[DFT (LDA)] monoclinic P21/c phase of Hf0.5Zr0.5O2 with 1.56% uncompensated vacancies on the O sublattice, clamped to the polar phase's (001) plane at -2% biaxial strain, in its own lowest orientation, one quasi-random Hf16Zr16O63 cell (remark: not checked against measurements): mean static permittivity (at fixed strain) = 17.7, static permittivity normal to the film (at fixed strain, with its long axis along the film's normal and its twofold axis in the film's plane) = 14.9, mean optical permittivity = 5.39, lowest principal static permittivity (at fixed strain) = 14.7, middle principal static permittivity (at fixed strain) = 18.5, highest principal static permittivity (at fixed strain) = 20.0
[DFT (r2SCAN)] tetragonal (P42/nmc) ZrO2 with Si on 9.38% of the cation sites, stress-free, one quasi-random Zr29Si3O64 cell (remark: the same calculation in r2SCAN+rVV10 missed its lab check; the tetragonal cell is distorted, and is tetragonal only on average; the cell is held, and may deform if free): mean static permittivity (at fixed strain) = 36.5, lowest principal static permittivity (at fixed strain) = 19.1, middle principal static permittivity (at fixed strain) = 39.1, highest principal static permittivity (at fixed strain) = 51.4
[DFT-PBEsol] polar orthorhombic (Pca21) ZrO2 with Ti on 12.5% of the cation sites, (001) film at -2% biaxial strain, one quasi-random Zr28Ti4O64 cell (remark: not checked against measurements): mean static permittivity (at fixed strain) = 28.1, static permittivity normal to the film (at fixed strain) = 30.3, mean optical permittivity = 5.80, static permittivity along the long axis a (at fixed strain) = 24.4, static permittivity along b (at fixed strain) = 29.7, static permittivity along the polar axis c (at fixed strain) = 30.3
[DFT (LDA)] rutile-phase TiO2 containing 2 Sc and 1 W in place of Ti atoms per 8 formula units, lowest arrangement found, stress-free, space group Imm2, the ideal rutile cell's axes a ≤ b, single domain at 0 K and fixed strain (remark: the same calculation in r2SCAN+rVV10 missed its lab check; the cell is polar, so this may be a frozen ferroelectric's response; undoped rutile TiO2 comes out much too soft): mean static permittivity = 75.0, static permittivity along a = 61.0, static permittivity along b = 61.0, static permittivity along c = 103
[DFT (LDA)] tetragonal (P42/nmc) HfO2 with La on 6.25% of the cation sites and compensating vacancies on 1.56% of the O sites, clamped to the polar phase's (111) plane at +2% biaxial strain, in its own lowest orientation, one quasi-random Hf30La2O63 cell (remark: the same calculation in r2SCAN+rVV10 missed its lab check; the tetragonal cell is distorted, and is tetragonal only on average): mean static permittivity (at fixed strain) = 27.9, static permittivity normal to the film (at fixed strain, with its fourfold axis at about 55° to the film's normal) = 23.8, lowest principal static permittivity (at fixed strain) = 22.2, middle principal static permittivity (at fixed strain) = 27.6, highest principal static permittivity (at fixed strain) = 33.9
[DFT (LDA)] rutile TiO2 with 4 F for O and 1 Ti vacancy in 8 formula units, lowest arrangement found, stress-free, space group C2/m, the ideal rutile cell's axes a ≤ b, single domain at 0 K and fixed strain (remark: the same calculation in r2SCAN+rVV10 missed its lab check; undoped rutile TiO2 comes out much too soft): mean static permittivity = 64.6, static permittivity along a = 71.9, static permittivity along b = 71.9, static permittivity along c = 49.9
[DFT-PBEsol] Hf0.25Zr0.75O2:Ge (3.12 cat%) in the monoclinic P21/c phase, stress-free, one quasi-random Zr24Hf7GeO64 cell: mean static permittivity (at fixed strain) = 20.0, lowest principal static permittivity (at fixed strain) = 16.6, middle principal static permittivity (at fixed strain) = 20.6, highest principal static permittivity (at fixed strain) = 22.9
[DFT (LDA)] perovskite CaHfO3, (001) film at +1% biaxial strain, space group P21/m, pseudocubic axes a ≤ b, single domain at 0 K and fixed strain (remark: not checked against measurements): mean static permittivity = 33.0, static permittivity normal to the film = 22.9, static permittivity along a = 27.4, static permittivity along b = 48.9, static permittivity along c = 22.8
[r2SCAN+rVV10] monoclinic (P21/c) HfO2 with Si on 3.12% of the cation sites and uncompensated vacancies on 3.12% of the O sites, stress-free, one quasi-random Hf31SiO62 cell (remark: not checked against measurements): mean static permittivity (at fixed strain) = 18.1, mean optical permittivity = 4.88, lowest principal static permittivity (at fixed strain) = 14.4, middle principal static permittivity (at fixed strain) = 18.0, highest principal static permittivity (at fixed strain) = 21.8
[DFT-PBEsol] t-phase ZrO2 (space group P42/nmc), clamped to the polar phase's (011) plane at +2% biaxial strain, in its own lowest orientation (remark: the same calculation in r2SCAN+rVV10 missed its lab check; linear only in small fields; functionals disagree widely): mean static permittivity (at fixed strain) = 61.3, static permittivity normal to the film (at fixed strain, with its fourfold axis in the film's plane) = 46.4, lowest principal static permittivity (at fixed strain) = 18.8, middle principal static permittivity (at fixed strain) = 46.4, highest principal static permittivity (at fixed strain) = 118.7
[r2SCAN+rVV10] vacancy-compensated La-doped Hf0.5Zr0.5O2 (monoclinic, P21/c) with 6.25% La on cation sites and 1.56% vacancies on O sites, clamped to the polar phase's (111) plane at +2% biaxial strain, in its own lowest orientation, one quasi-random Hf15Zr15La2O63 cell (remark: not checked against measurements): mean static permittivity (at fixed strain) = 20.5, static permittivity normal to the film (at fixed strain, with its long axis at about 55° to the film's normal, its twofold axis at about 55° to the film's normal and the normal within its obtuse angle) = 21.0, mean optical permittivity = 4.85, lowest principal static permittivity (at fixed strain) = 17.7, middle principal static permittivity (at fixed strain) = 21.2, highest principal static permittivity (at fixed strain) = 22.6
[DFT-PBEsol] HfO2:Ti (6.25 cat%) in the monoclinic P21/c phase, clamped to the polar phase's (111) plane at +1% biaxial strain, in its own lowest orientation, one quasi-random Hf30Ti2O64 cell (remark: not checked against measurements; the monoclinic phase is strongly distorted): mean static permittivity (at fixed strain) = 32.1, static permittivity normal to the film (at fixed strain, with its long axis at about 55° to the film's normal, its twofold axis at about 55° to the film's normal and the normal within its acute angle) = 22.9, mean optical permittivity = 5.05, lowest principal static permittivity (at fixed strain) = 17.4, middle principal static permittivity (at fixed strain) = 27.2, highest principal static permittivity (at fixed strain) = 51.5